Simulation summary

When Rb$_2$PtTe (rubidium platinum telluride) (Cmcm) is calculated with HSE, the calculated electronic band gap is 2.11 eV. We ran r²SCAN on Li$_6$YAlO$_6$ (lithium yttrium aluminum oxide) (R3) and found that its ΔE$_f$ is -2.47 eV atom⁻¹. We ran PBEsol+DMFT at 600 K, paramagnetic on MnB$_2$O$_4$ (Pc) (double counting: following, kelvin: 600) and found that its paramagnetic DFT+DMFT gap is 6.2 eV, its largest persistent on-site moment along one axis in the paramagnetic DMFT solution is 4.9 Bohr magnetons and its maximum instantaneous local moment along a single axis (DMFT) is 4.88 Bohr magnetons. When KNd$_2$NiO$_5$ (potassium neodymium nickel oxide) (Immm) is calculated with r2SCAN+U, the atomic volume is 14.4 Å3/atom. We ran r2SCAN+U on Mn$_2$FeF$_6$ (manganese iron fluoride) (Pnnm) and found that its calculated minimum vertical gap between the valence and conduction bands is 2.90 eV. We ran HSE on Na$_2$Ca$_3$Sb$_4$ (sodium calcium antimonide) (P-1) and found that its calculated electronic band gap is 0.61 eV. We ran r²SCAN on LiIrTe$_2$ (lithium iridium telluride) (P-3m1) and found that its ΔE$_f$ is -0.60 eV atom⁻¹. When the Na-Li-Bi compound NaLi$_2$Bi (Fm-3m) is calculated with r²SCAN, the calculated minimum vertical gap between the valence and conduction bands is 1.12 eV. We ran HSE on B$_2$P$_3$ (Pm) and found that its calculated minimum vertical gap between the valence and conduction bands is 1.86 eV. When Li$_7$V$_2$O$_2$Cl$_9$ (P-1) is calculated with r2SCAN+U+rVV10, the density is 2.51 g/cc and the decomposition energy ΔE$_d$ (compound minus competing phases) is 88 meV per atom. We ran r²SCAN on Sr$_4$Be$_3$Si$_3$F$_2$ (R3m) and found that its atomic volume is 20.3 Å3/atom. When zavaritskite (bismuth oxyfluoride) is calculated with an optimally tuned hybrid (PBE-based, with a spin-orbit correction), the offset of the lowest direct gap above the band gap, calculated with the optimally tuned hybrid is 0.00 eV.